## polar orthorhombic (Pca21) Hf0.5Zr0.5O2 with Lu on 6.25% of the cation sites and compensating vacancies on 1.56% of the O sites, (111) film at -2% biaxial strain, one quasi-random Hf15Zr15Lu2O63 cell, single domain, axis 1 the long one and 3 along the polarization as counted from fluorite
r²SCAN results
remark: not checked against measurements
elastic stiffness coefficient c11 (Voigt notation): 403 GPa
elastic stiffness coefficient c22 (Voigt notation): 405 GPa
elastic stiffness coefficient c33 (Voigt notation): 402 GPa
elastic stiffness coefficient c23 (Voigt notation): 141 GPa
elastic stiffness coefficient c13 (Voigt notation): 135 GPa
elastic stiffness coefficient c12 (Voigt notation): 171 GPa

## gallium-doped wurtzite Al0.83Sc0.17N (33.3% of cation sites), zero stress, one Al24Ga16Sc8N48 special quasirandom structure (SQS), single-domain
HSE results
remark: not checked against measurements
elastic stiffness coefficient c11 (Voigt notation): 340 GPa
elastic stiffness coefficient c12 (Voigt notation): 141 GPa
elastic stiffness coefficient c13 (Voigt notation): 120 GPa
elastic stiffness coefficient c33 (Voigt notation): 305 GPa
elastic stiffness coefficient c44 (Voigt notation): 100 GPa

## Pca2₁ Hf0.5Zr0.5O2 with 6.25% Si on the cation sites, no applied stress, random alloy modelled by one Hf15Zr15Si2O64 SQS, single-domain, axis convention: 1 the longest axis, 3 parallel to P on the fluorite-referenced branch
r²SCAN results
remark: not checked against measurements
elastic stiffness coefficient c11 (Voigt notation): 255 GPa
elastic stiffness coefficient c22 (Voigt notation): 363 GPa
elastic stiffness coefficient c33 (Voigt notation): 365 GPa
elastic stiffness coefficient c23 (Voigt notation): 118 GPa
elastic stiffness coefficient c13 (Voigt notation): 64 GPa
elastic stiffness coefficient c12 (Voigt notation): 99 GPa

## polar orthorhombic (Pca21) HfO2 with Ce on 12.5% of the cation sites, with the dopants filling adjacent cation planes in turn, normal to the polar phase's c axis, stress-free, Hf28Ce4O64 cell, single domain, axis 1 the long one and 3 along the polarization as counted from fluorite
HSE results
remark: not checked against measurements
elastic stiffness coefficient c11 (Voigt notation): 347 GPa
elastic stiffness coefficient c22 (Voigt notation): 411 GPa
elastic stiffness coefficient c33 (Voigt notation): 402 GPa
elastic stiffness coefficient c23 (Voigt notation): 138 GPa
elastic stiffness coefficient c13 (Voigt notation): 105 GPa
elastic stiffness coefficient c12 (Voigt notation): 141 GPa

## Hf0.5Zr0.5O2:Sn (polar orthorhombic, Pca2_1) with Sn on 6.25% of cation sites and 3.12% of O sites vacant, the vacancies uncompensated, no applied stress, random alloy modelled by one Hf15Zr15Sn2O62 SQS, single-domain, axis convention: 1 the longest axis, 3 parallel to P on the fluorite-referenced branch
DFT-LDA results
remark: not checked against measurements
elastic stiffness coefficient c11 (Voigt notation): 367 GPa
elastic stiffness coefficient c22 (Voigt notation): 352 GPa
elastic stiffness coefficient c33 (Voigt notation): 350 GPa
elastic stiffness coefficient c23 (Voigt notation): 119 GPa
elastic stiffness coefficient c13 (Voigt notation): 111 GPa
elastic stiffness coefficient c12 (Voigt notation): 137 GPa

## polar Pca2₁ phase of ZrO2 with 3.12 cat.% Zn and compensating vacancies on 1.56% of O sites, no applied stress, random alloy modelled by one Zr31ZnO63 SQS, single-domain, axis convention: 1 the longest axis, 3 parallel to P on the fluorite-referenced branch
GGA-PBEsol results
remark: not checked against measurements
elastic stiffness coefficient c11 (Voigt notation): 340 GPa
elastic stiffness coefficient c22 (Voigt notation): 358 GPa
elastic stiffness coefficient c33 (Voigt notation): 358 GPa
elastic stiffness coefficient c23 (Voigt notation): 123 GPa
elastic stiffness coefficient c13 (Voigt notation): 108 GPa
elastic stiffness coefficient c12 (Voigt notation): 134 GPa

## (Be, Zr)-codoped w-GaN with Be on 8.33% and Zr on 8.33% of cation sites, zero stress, one Ga40Be4Zr4N48 special quasirandom structure (SQS), single-domain
r²SCAN results
remark: not checked against measurements
elastic stiffness coefficient c11 (Voigt notation): 330 GPa
elastic stiffness coefficient c12 (Voigt notation): 130 GPa
elastic stiffness coefficient c13 (Voigt notation): 105 GPa
elastic stiffness coefficient c33 (Voigt notation): 342 GPa
elastic stiffness coefficient c44 (Voigt notation): 87 GPa

## Pca2₁ Hf0.5Zr0.5O2 with 6.25% Si on the cation sites, (001) film, -3% biaxial strain, Hf15Zr15Si2O64 SQS cell, single domain, axis 1 = long axis, axis 3 ∥ P (fluorite reference)
DFT-LDA results
remark: not checked against measurements
elastic stiffness coefficient c11 (Voigt notation): 470 GPa
elastic stiffness coefficient c22 (Voigt notation): 384 GPa
elastic stiffness coefficient c33 (Voigt notation): 384 GPa
elastic stiffness coefficient c23 (Voigt notation): 164 GPa
elastic stiffness coefficient c13 (Voigt notation): 152 GPa
elastic stiffness coefficient c12 (Voigt notation): 221 GPa

## polar orthorhombic (Pca21) Hf0.5Zr0.5O2 with Al on 6.25% of the cation sites and compensating vacancies on 1.56% of the O sites, (111) film at +2% biaxial strain, one quasi-random Hf15Zr15Al2O63 cell, single domain, axis 1 the long one and 3 along the polarization as counted from fluorite
r²SCAN results
remark: not checked against measurements
elastic stiffness coefficient c11 (Voigt notation): 268 GPa
elastic stiffness coefficient c22 (Voigt notation): 361 GPa
elastic stiffness coefficient c33 (Voigt notation): 371 GPa
elastic stiffness coefficient c23 (Voigt notation): 122 GPa
elastic stiffness coefficient c13 (Voigt notation): 73 GPa
elastic stiffness coefficient c12 (Voigt notation): 104 GPa

## scandium-doped wurtzite GaN (58.3% of cation sites), zero stress, one Sc28Ga20N48 special quasirandom structure (SQS), single-domain
DFT-LDA results
remark: not checked against measurements
elastic stiffness coefficient c11 (Voigt notation): 270 GPa
elastic stiffness coefficient c12 (Voigt notation): 179 GPa
elastic stiffness coefficient c13 (Voigt notation): 135 GPa
elastic stiffness coefficient c33 (Voigt notation): 126 GPa
elastic stiffness coefficient c44 (Voigt notation): 105 GPa

## yttrium-doped wurtzite GaN (8.33% of cation sites), (0001) film, -3% biaxial strain, one Ga44Y4N48 SQS, single-domain
GGA-PBEsol results
remark: not checked against measurements
elastic stiffness coefficient c11 (Voigt notation): 339 GPa
elastic stiffness coefficient c12 (Voigt notation): 162 GPa
elastic stiffness coefficient c13 (Voigt notation): 120 GPa
elastic stiffness coefficient c33 (Voigt notation): 372 GPa
elastic stiffness coefficient c44 (Voigt notation): 71 GPa

## wurtzite GaN with Sr on 4.17% of the cation sites and Si on 4.17% of the cation sites, stress-free, one quasi-random Ga44Sr2Si2N48 cell, single domain
GGA-PBEsol results
remark: not checked against measurements
elastic stiffness coefficient c11 (Voigt notation): 317 GPa
elastic stiffness coefficient c12 (Voigt notation): 124 GPa
elastic stiffness coefficient c13 (Voigt notation): 97 GPa
elastic stiffness coefficient c33 (Voigt notation): 351 GPa
elastic stiffness coefficient c44 (Voigt notation): 84 GPa

## beryllium-doped wurtzite ZnO (8.33% of cation sites), zero stress, one Zn44Be4O48 special quasirandom structure (SQS), single-domain
r2SCAN+rVV10 results
remark: not checked against measurements
elastic stiffness coefficient c11 (Voigt notation): 221 GPa
elastic stiffness coefficient c12 (Voigt notation): 133 GPa
elastic stiffness coefficient c13 (Voigt notation): 118 GPa
elastic stiffness coefficient c33 (Voigt notation): 234 GPa
elastic stiffness coefficient c44 (Voigt notation): 41 GPa

## lanthanum- and cerium-doped Pca2_1 Hf0.5Zr0.5O2 with the two dopants on 12.5% and 6.25% of the cation sites respectively and 3.12% of the O sites vacant for charge compensation, no applied stress, random alloy modelled by one Hf13Zr13La4Ce2O62 SQS, single-domain, axis convention: 1 the longest axis, 3 parallel to P on the fluorite-referenced branch
r²SCAN results
remark: not checked against measurements; the polar phase is strongly distorted
elastic stiffness coefficient c11 (Voigt notation): 314 GPa
elastic stiffness coefficient c22 (Voigt notation): 363 GPa
elastic stiffness coefficient c33 (Voigt notation): 362 GPa
elastic stiffness coefficient c23 (Voigt notation): 132 GPa
elastic stiffness coefficient c13 (Voigt notation): 108 GPa
elastic stiffness coefficient c12 (Voigt notation): 121 GPa

## Pca2₁ Hf0.5Zr0.5O2 with 6.25% Ce on the cation sites, (001) film, -2% biaxial strain, Hf15Zr15Ce2O64 SQS cell, single domain, axis 1 = long axis, axis 3 ∥ P (fluorite reference)
DFT-LDA results
remark: not checked against measurements
elastic stiffness coefficient c11 (Voigt notation): 457 GPa
elastic stiffness coefficient c22 (Voigt notation): 406 GPa
elastic stiffness coefficient c33 (Voigt notation): 421 GPa
elastic stiffness coefficient c23 (Voigt notation): 159 GPa
elastic stiffness coefficient c13 (Voigt notation): 159 GPa
elastic stiffness coefficient c12 (Voigt notation): 212 GPa

## lutetium-doped wurtzite GaN (16.7% of cation sites), (0001) film, -2% biaxial strain, one Ga40Lu8N48 SQS, single-domain
GGA-PBEsol results
remark: not checked against measurements
elastic stiffness coefficient c11 (Voigt notation): 308 GPa
elastic stiffness coefficient c12 (Voigt notation): 149 GPa
elastic stiffness coefficient c13 (Voigt notation): 118 GPa
elastic stiffness coefficient c33 (Voigt notation): 320 GPa
elastic stiffness coefficient c44 (Voigt notation): 68 GPa

## wurtzite GaN with Y on 33.3% of the cation sites, (0001) film at -1% biaxial strain, one quasi-random Ga32Y16N48 cell, single domain
r²SCAN results
remark: not checked against measurements
elastic stiffness coefficient c11 (Voigt notation): 237 GPa
elastic stiffness coefficient c12 (Voigt notation): 128 GPa
elastic stiffness coefficient c13 (Voigt notation): 119 GPa
elastic stiffness coefficient c33 (Voigt notation): 226 GPa
elastic stiffness coefficient c44 (Voigt notation): 56 GPa

## wurtzite ZnO with 25% Mg on the cation sublattice, the Mg atoms occupying only every other basal plane, Zn36Mg12O48 supercell, zero stress, monodomain
HSE results
remark: not checked against measurements
elastic stiffness coefficient c11 (Voigt notation): 211 GPa
elastic stiffness coefficient c12 (Voigt notation): 116 GPa
elastic stiffness coefficient c13 (Voigt notation): 101 GPa
elastic stiffness coefficient c33 (Voigt notation): 203 GPa
elastic stiffness coefficient c44 (Voigt notation): 46 GPa

## wurtzite AlN with In on 4.17% of the cation sites and Y on 4.17% of the cation sites, stress-free, one quasi-random Al44In2Y2N48 cell, single domain
r²SCAN results
remark: not checked against measurements
elastic stiffness coefficient c11 (Voigt notation): 369 GPa
elastic stiffness coefficient c12 (Voigt notation): 137 GPa
elastic stiffness coefficient c13 (Voigt notation): 109 GPa
elastic stiffness coefficient c33 (Voigt notation): 350 GPa
elastic stiffness coefficient c44 (Voigt notation): 111 GPa

## polar Pca2₁ phase of ZrO2 with 3.12 cat.% Mg and compensating vacancies on 1.56% of O sites, (001) film, -2% biaxial strain, Zr31MgO63 SQS cell, single domain, axis 1 = long axis, axis 3 ∥ P (fluorite reference)
r²SCAN results
remark: not checked against measurements
elastic stiffness coefficient c11 (Voigt notation): 412 GPa
elastic stiffness coefficient c22 (Voigt notation): 385 GPa
elastic stiffness coefficient c33 (Voigt notation): 406 GPa
elastic stiffness coefficient c23 (Voigt notation): 146 GPa
elastic stiffness coefficient c13 (Voigt notation): 128 GPa
elastic stiffness coefficient c12 (Voigt notation): 184 GPa

## polar Pca2₁ phase of HfO2 with 3.12 cat.% Mg and compensating vacancies on 1.56% of O sites, (001) film, +3% biaxial strain, Hf31MgO63 SQS cell, single domain, axis 1 = long axis, axis 3 ∥ P (fluorite reference)
DFT-LDA results
remark: not checked against measurements
elastic stiffness coefficient c11 (Voigt notation): 237 GPa
elastic stiffness coefficient c22 (Voigt notation): 357 GPa
elastic stiffness coefficient c33 (Voigt notation): 343 GPa
elastic stiffness coefficient c23 (Voigt notation): 105 GPa
elastic stiffness coefficient c13 (Voigt notation): 72 GPa
elastic stiffness coefficient c12 (Voigt notation): 61 GPa

## (Be, Sn)-codoped w-AlN with Be on 8.33% and Sn on 8.33% of cation sites, zero stress, one Al40Be4Sn4N48 special quasirandom structure (SQS), single-domain
r2SCAN+rVV10 results
remark: not checked against measurements
elastic stiffness coefficient c11 (Voigt notation): 383 GPa
elastic stiffness coefficient c12 (Voigt notation): 134 GPa
elastic stiffness coefficient c13 (Voigt notation): 107 GPa
elastic stiffness coefficient c33 (Voigt notation): 354 GPa
elastic stiffness coefficient c44 (Voigt notation): 113 GPa

## Ge,Ti-codoped polar orthorhombic ZrO2 (Pca2₁) with 3.12% Ge and 3.12% Ti on the cation sites, no applied stress, random alloy modelled by one Zr30GeTiO64 SQS, single-domain, axis convention: 1 the longest axis, 3 parallel to P on the fluorite-referenced branch
r²SCAN results
remark: not checked against measurements
elastic stiffness coefficient c11 (Voigt notation): 282 GPa
elastic stiffness coefficient c22 (Voigt notation): 366 GPa
elastic stiffness coefficient c33 (Voigt notation): 375 GPa
elastic stiffness coefficient c23 (Voigt notation): 121 GPa
elastic stiffness coefficient c13 (Voigt notation): 81 GPa
elastic stiffness coefficient c12 (Voigt notation): 103 GPa

## polar Pca2₁ phase of ZrO2 with 6.25 cat.% Gd and compensating vacancies on 1.56% of O sites, (111) film, +2% biaxial strain, Zr30Gd2O63 SQS cell, single domain, axis 1 = long axis, axis 3 ∥ P (fluorite reference)
r²SCAN results
remark: not checked against measurements
elastic stiffness coefficient c11 (Voigt notation): 262 GPa
elastic stiffness coefficient c22 (Voigt notation): 357 GPa
elastic stiffness coefficient c33 (Voigt notation): 363 GPa
elastic stiffness coefficient c23 (Voigt notation): 114 GPa
elastic stiffness coefficient c13 (Voigt notation): 72 GPa
elastic stiffness coefficient c12 (Voigt notation): 95 GPa